{"compound": "Ti2PtN", "space_group": "R-3m", "system": "on the lattice of Ti2RhN", "method": "HSE06 hybrid DFT", "calculated band gap [eV]": 0.00}
{"compound": "Au₃ZnAl₂", "space_group": "P4/mmm", "method": "HSE06 hybrid DFT", "calculated band gap [eV]": 0.00}
{"compound": "BaGaAlSe₄", "space_group": "P4/nbm", "system": "+1.5% isotropic strain within the (001) plane", "method": "rev-vdW-DF2", "calculated band gap [eV]": 1.80}
{"compound": "TiNb6In", "space_group": "Pm-3", "method": "DFT-LDA", "calculated band gap [eV]": 0.00}